First-principles data

[PBEsol] GeSi3O8 (P2/m), +3% biaxial strain in the (001) plane, other dimensions held: harmonic mean of the directional hole effective masses = 1.296 m_e, E_strained − E_unstrained = 29.64 meV/atom, mean in-plane stress σ_∥ (positive = tensile) = 18.68 GPa
[LDA] GeSi3 (Pmm2), at 3 GPa (remark: doubtful: the gap is so narrow that the bands may be inverted): harmonic mean of the directional hole effective masses = 0.188 m_e
[r2SCAN+SOC] MgSn2ZnO4 (P4/nmm): harmonic mean of the directional hole effective masses = 0.679 m_e
[r²SCAN] InAu7O4 (C2/m) (remark: doubtful): harmonic mean of the directional hole effective masses = 1.030 m_e